Relaxed structures from a DFT study of Rh on C's site in SiC (P63mc)

They can include metastable forms and reference structures, such as a clean host or a free molecule. Learned potentials proposed many of the starting structures, and made any amorphous part.

A periodic cell (C47RhSi48, charge +1), relaxed in r2SCAN with forces of up to 0.14 eV/Å left:
96
Lattice="0 0 10.0772 9.2335 5.3309 0 0 10.6619 0" pbc="T T T"
Si 4.612 2.663 0.006
Si 3.076 5.332 -0.001
Si 4.618 7.994 0.006
Si 6.155 10.66 -0.001
Si 9.232 10.665 0.006
Rh 0.013 0.007 1.775
C 1.57 2.712 1.889
C 4.609 2.661 1.894
C -0.001 5.337 1.894
C 3.073 5.335 1.883
C 6.099 5.332 1.888
C 1.559 7.945 1.886
C 4.622 7.993 1.893
C 7.66 8.04 1.885
C 3.133 10.665 1.889
C 6.155 10.655 1.883
C 7.667 13.278 1.889
Si 3.076 1.776 2.535
Si 4.577 4.431 2.526
Si 1.548 4.481 2.524
Si 3.104 7.08 2.525
Si 6.151 7.105 2.531
Si 4.655 9.762 2.524
Si 7.684 9.809 2.525
Si 6.125 12.41 2.526
Si 9.228 12.436 2.532
Si 7.495 4.327 2.606
Si 9.231 7.357 2.614
Si 1.754 9.646 2.615
C 3.072 1.774 4.424
C 4.603 4.436 4.416
C 1.538 4.452 4.414
C 3.085 7.1 4.415
C 6.157 7.104 4.422
C 4.625 9.767 4.414
C 7.691 9.783 4.415
C 6.143 12.43 4.416
C 9.231 12.442 4.423
C 7.658 4.421 4.46
C 9.232 7.144 4.462
C 1.569 9.754 4.463
Si 4.613 2.663 5.047
Si 3.076 5.33 5.048
Si 9.23 5.329 5.006
Si 4.618 7.994 5.045
Si 6.154 10.66 5.048
Si 9.232 10.663 5.045
Si 1.553 2.687 5.054
Si 6.127 5.332 5.054
Si 1.548 7.971 5.055
Si 7.677 8.017 5.054
Si 3.104 10.663 5.055
Si 7.681 13.301 5.054
C -0.001 -0.001 6.92
C 1.544 2.682 6.928
C 4.616 2.665 6.933
C 3.076 5.33 6.933
C 6.136 5.327 6.928
C 1.549 7.981 6.928
C 4.615 7.995 6.931
C 7.686 8.012 6.928
C 3.095 10.658 6.928
C 6.154 10.661 6.933
C 9.232 10.661 6.931
C 7.682 13.312 6.928
Si 1.57 0.906 7.506
Si 7.663 6.236 7.504
Si -0.001 8.848 7.505
Si 0 3.558 7.56
Si 3.085 3.559 7.567
Si 6.152 3.551 7.563
Si 1.539 6.209 7.567
Si 4.607 6.223 7.566
Si 3.081 8.882 7.56
Si 6.147 8.889 7.566
Si 7.693 11.54 7.567
Si 4.625 11.553 7.567
C 1.585 0.915 9.403
C 7.65 6.244 9.402
C 9.232 14.165 9.402
C 0 3.556 9.456
C 3.081 3.557 9.458
C 6.154 3.553 9.457
C 1.539 6.215 9.457
C 4.613 6.222 9.457
C 3.079 8.884 9.456
C 6.152 8.887 9.456
C 7.694 11.546 9.458
C 4.621 11.552 9.458
Si 9.231 5.33 9.662
Si 1.538 2.68 10.075
Si 6.141 5.324 10.075
Si 1.549 7.989 10.073
Si 7.693 8.01 10.072
Si 3.089 10.654 10.075
Si 7.681 13.319 10.076
